Compound, Case, Method, Remark, Mean ICOHP for F-Ge pairs where the added F binds to 1 Ge [eV], Mean F-Ge bond order (ICOBI) for added F bonded to 1 Ge
"Ge(100)-(2×1), with one H on each dimer atom, after replacing 0.8 H per nm² by F", 1.28 nm² cell, r2SCAN+rVV10, from a provisional projection, -6.66, 0.65